Q: What does r2SCAN meta-GGA give for HgZn3S4 (Pmn2_1)?
A: The density of states effective mass for electrons is 0.18 m₀, the effective conduction band density of states (300 K) is 1.9e+18 cm⁻³, the energy distance from the lowest conduction band to the next is 0.84 eV, the hole effective mass is 0.97 m₀, the density-of-states mass m_d* for holes is 1.2 m₀ and the effective density of states in the valence band at 300 K is 3.2e+19 cm⁻³.

Task: estimate the r2SCAN meta-GGA result for KScMo2O8 (P-3m1).
Answer: density of states effective mass for electrons 2.6 m₀, effective conduction band density of states (300 K) 1e+20 cm⁻³, energy distance from the lowest conduction band to the next 0.00 eV, hole effective mass 3.5 m₀, density-of-states mass m_d* for holes 8.9 m₀ and effective density of states in the valence band at 300 K 6.6e+20 cm⁻³

Task: estimate the r2SCAN meta-GGA result for Gd3CuO6 (P-1).
Answer: density of states effective mass for electrons 3.1 m₀, effective conduction band density of states (300 K) 1.4e+20 cm⁻³, ΔE to next CB (same spin) 0.23 eV, hole effective mass 2.2 m₀, density-of-states mass m_d* for holes 4.2 m₀ and effective density of states in the valence band at 300 K 2.2e+20 cm⁻³

Q: What does r2SCAN+rVV10 give for Rb4NaCuO2Se (P4/mmm)?
A: The density of states effective mass for electrons is 0.52 m₀, the effective conduction band density of states (300 K) is 9.5e+18 cm⁻³, the energy distance from the lowest conduction band to the next is 1.41 eV, the hole effective mass is 4.5 m₀, the density-of-states mass m_d* for holes is 12 m₀ and the effective density of states in the valence band at 300 K is 1.1e+21 cm⁻³.

Q: What does r2SCAN meta-GGA give for TlCu2NbS4 (Ama2)?
A: The density of states effective mass for electrons is 3.1 m₀, the effective conduction band density of states (300 K) is 1.4e+20 cm⁻³, the energy distance from the lowest conduction band to the next is 0.00 eV, the hole effective mass is 1.7 m₀, the density-of-states mass m_d* for holes is 2.5 m₀ and the effective density of states in the valence band at 300 K is 9.7e+19 cm⁻³.

Q: What does r2SCAN meta-GGA give for Ba2SrTeO6 (C2/m)?
A: The density of states effective mass for electrons is 0.48 m₀, the effective conduction band density of states (300 K) is 8.4e+18 cm⁻³, the energy distance from the lowest conduction band to the next is 1.06 eV, the hole effective mass is 4.2 m₀, the density-of-states mass m_d* for holes is 9.2 m₀ and the effective density of states in the valence band at 300 K is 7e+20 cm⁻³.

Q: What does r2SCAN+U give for KFe2(PO4)2 (P21/c)?
A: The density of states effective mass for electrons is 32 m₀, the effective conduction band density of states (300 K) is 4.6e+21 cm⁻³, the ΔE to next CB (same spin) is 0.00 eV, the density-of-states mass m_d* for holes is 23 m₀, the effective density of states in the valence band at 300 K is 2.8e+21 cm⁻³ and the energy offset ΔE to the next same-spin valence band is 0.39 eV.

Q: What does r2SCAN meta-GGA give for Na4TmSc3Se8 (R-3m)?
A: The density of states effective mass for electrons is 1.6 m₀, the effective conduction band density of states (300 K) is 5.1e+19 cm⁻³, the energy distance from the lowest conduction band to the next is 0.00 eV, the hole effective mass is 0.63 m₀, the density-of-states mass m_d* for holes is 1.4 m₀ and the effective density of states in the valence band at 300 K is 4.2e+19 cm⁻³.

Task: estimate the r2SCAN+rVV10 result for C2H5CuINS (P31c).
Answer: density of states effective mass for electrons 1.1 m₀, effective conduction band density of states (300 K) 2.9e+19 cm⁻³, energy distance from the lowest conduction band to the next 0.53 eV, hole effective mass 1.9 m₀, density-of-states mass m_d* for holes 3.9 m₀ and effective density of states in the valence band at 300 K 1.9e+20 cm⁻³

Task: estimate the r2SCAN+rVV10 result for MgGaAlTeSe3 (P1).
Answer: density of states effective mass for electrons 0.31 m₀, effective conduction band density of states (300 K) 4.3e+18 cm⁻³, energy distance from the lowest conduction band to the next 0.49 eV, hole effective mass 1.3 m₀, density-of-states mass m_d* for holes 3.2 m₀ and effective density of states in the valence band at 300 K 1.4e+20 cm⁻³

Q: What does r2SCAN meta-GGA give for CaFeOSe (Cmc2_1)?
A: The density of states effective mass for electrons is 4.9 m₀, the effective conduction band density of states (300 K) is 2.7e+20 cm⁻³, the ΔE to next CB (same spin) is 0.19 eV, the hole effective mass is 25 m₀, the density-of-states mass m_d* for holes is 26 m₀ and the effective density of states in the valence band at 300 K is 3.4e+21 cm⁻³.

Q: What does r2SCAN meta-GGA give for La2Te4O11 (C2/c)?
A: The density of states effective mass for electrons is 4.4 m₀, the effective conduction band density of states (300 K) is 2.3e+20 cm⁻³, the energy distance from the lowest conduction band to the next is 0.01 eV, the hole effective mass is 2.1 m₀, the density-of-states mass m_d* for holes is 2.3 m₀ and the effective density of states in the valence band at 300 K is 8.5e+19 cm⁻³.